Q: What does RPBE on rescaled r2SCAN geometries give for a freestanding 1.07 nm thick membrane with (100) surface orientation, made of copper (space group Fm-3m) (conduction along [001] at 300 K, 6 atomic planes thick) (remark: not checked against measurements)?
A: The ballistic conductance per unit width is 14.0 G₀/nm, the Sharvin conductance per unit cross section GSh/A is 0.982 ×10¹⁵ S/m², the ballistic conductance per area normalized to the bulk value is 0.935 and the σ/σ_bulk in the constant relaxation time approximation with τ = τ_bulk is 0.870.

Q: What does ωB97M-V/SMD//B3LYP-D4 with 12 explicit outer waters and a learned potential's vibrations give for the aqueous conversion of [Ru(NH2OH)2(H2O)4]³⁺ (octahedral, doublet, ligand bound by 1 O on N and 1 amine N, protonated at O on N and amine N) to [Ru(NH2OH)2(H2O)4]³⁺ (octahedral, doublet, ligand bound by 2 O on N, protonated at amine N ×2) (ligand, in any protonation state: hydroxylamine) (remark: not checked against measurements; unsure by about 10 kJ/mol)?
A: The standard Gibbs free energy change at 25 °C is 16.0 kJ/mol.

Task: estimate the RPBE-D3//r2SCAN+rVV10 result for HCHO adsorbed on α-cristobalite SiO2(101) with 2.4 OSiMe3 and 2.4 OH per nm² (coverage 0.61 per nm², reacted: C2H5O (with CH3 from the surface, on Si)) (remark: not checked against measurements; one of several forms of this termination; other products may be lower).
Answer: energy of reactive adsorption from the gas phase, negative for exothermic adsorption -2.00 eV

Q: What does r2SCAN+rVV10 on rescaled rev-vdW-DF2 geometries give for In substituting for one Al atom at a depth of 2.4 Å in Al(111) (remark: the same calculation in rev-vdW-DF2 missed its lab check on pure metals)?
A: The energy change on replacing one aluminum atom with indium drawn from gaseous InH3 less 3/2 H2, the removed atom going to solid aluminum is -1.26 eV and the energy of segregation from the corresponding site 4.7 Å deep to this site (negative if favorable) is -0.04 eV.

Q: What does harmonic transition-state theory on r2SCAN+rVV10//rev-vdW-DF2 give for the reaction Ru(C2H5)Cl3* + H* → RuCl3* + C2H6* on Ru(0001) (remark: the same calculation in rev-vdW-DF2 missed its lab check on barriers; only an estimate, as no saddle converged; further bonds break past the saddle)?
A: The lg(kf/s⁻¹) at 200 °C, site-normalised, unit coverages is 3.7, the lg(kf/s⁻¹) at 300 °C, site-normalised, unit coverages is 5.5, the lg(kf/s⁻¹) at 400 °C, site-normalised, unit coverages is 6.8 and the base-10 logarithm of the per-site reverse rate constant in s⁻¹ at 300 °C and unit coverages is 10.4.

Task: estimate the r²SCAN result for W_Al in aluminium nitride (charge-state-specific ground-state geometry) (remark: not checked against measurements).
Answer: lowest principal value of the force dipole tensor at defect charge q = +3, Fermi level at the top of the valence band (positive when it dilates the crystal) 1.6 eV, P2 (principal elastic dipole components ordered P1 ≤ P2 ≤ P3, positive = expansive), q = +3, EF = E_VBM 1.6 eV and largest principal value of the elastic dipole tensor in charge state +3 with the Fermi level at the VBM (positive for lattice expansion) 23.5 eV

Q: What does r²SCAN give for V_B in zinc-blende boron monoarsenide (net magnetization 3 μB (q = 0), 2 μB (q = -1)) (remark: the spin is unsure; such energies were too low in their lab check)?
A: The vertical photoluminescence energy for electron capture at charge 0 is 0.88 eV, the vertical photoionisation energy for electron release from charge state -1 is 1.06 eV, the Eem for hole capture at q = -1 (vertical, if radiative) is 0.32 eV and the vertical optical ionization energy, hole to the valence band, initial charge state 0 is 0.50 eV.

Q: What does rev-vdW-DF2 give for CHCCHCHCCH adsorbed on Mo(111) (remark: this method missed its lab check on binding energies)?
A: The ΔG of adsorption at 200 °C and a pressure of 10 Pa, harmonic adsorbate model is -5.80 eV, the ΔG of adsorption at 300 °C and a pressure of 10 Pa, harmonic adsorbate model is -5.46 eV and the ΔG of adsorption at 400 °C and a pressure of 10 Pa, harmonic adsorbate model is -5.12 eV.

Task: estimate the HSE result for vanadium (V, which isn't a vacancy) on Ga's site in InGaZnO4 (space group P2/m) (with its cations ordered, in its lowest form at each charge) (remark: the supercell may bias an open shell's anisotropy; not checked against measurements).
Answer: biaxial strain coefficient of the formation energy ((001) plane, tensile strain positive) in charge state +1, Fermi energy at the valence-band maximum 77 meV/% and rate of change of formation energy with axial tensile strain, stress applied along [100] only, charge +1, electron chemical potential at the valence band maximum 14 meV/%

Q: What does r2SCAN+rVV10 give for a free-standing (110) film of 3 cation layers cut from monoclinic (P21/c) ZrO2 (bare) (remark: the same calculation in HSE06 missed its lab check; the k-mesh can miss a band edge)?
A: The ionization energy from the bulk VBM at the surface with the higher vacuum level is 6.06 eV and the IE from the bulk valence band edge (lower-E_vac face) is 5.95 eV.

Q: What does rev-vdW-DF2 on r2SCAN+rVV10 geometries give for one Ni atom on free-standing graphene with a Stone-Wales defect (remark: the same calculation in r2SCAN+rVV10 missed its lab check)?
A: The maximum binding energy over all sites, relative to the free atom (positive = bound) is 1.92 eV, the transition-state energy relative to the isolated atom, for passage through the sheet is 1.16 eV, the ΔE_min (ref. adatom on pristine sheet) is -0.41 eV and the saddle-point energy for permeation through the sheet, relative to an adatom on the pristine sheet is 2.67 eV.

Q: What does DD-r2SCAN give for V_In in bixbyite diindium trioxide (space group Ia-3) (In sublattice position coordinated by 6 O atoms, mean separation 2.19 Å, total spin magnetization 1 μB (charge state 0), 0 μB (charge state -1)) (remark: one charge is never the lowest (negative U); such values missed their lab check)?
A: The vertical photoionisation energy for electron release from charge state -1 is 2.43 eV.